First-principles data

InAlP$_{2}$ (P-4m2) with 3.12% of the P sites occupied by S (6.8×10²⁰ cm⁻³), ordered alloy, periodic array of neutral dopants, at the undoped r2SCAN lattice, site symmetry mm2
functional: DFT (r2SCAN)
remark: not checked against measurements
average distance from S to its nearest neighbors: 2.545 Å
shortest S nearest-neighbor distance: 2.420 Å
maximum nearest-neighbour distance of S: 2.670 Å
S displacement from the substitutional site: 0.02 Å
mean NN distance d$_{NN}$ of the replaced atom (undoped host): 2.463 Å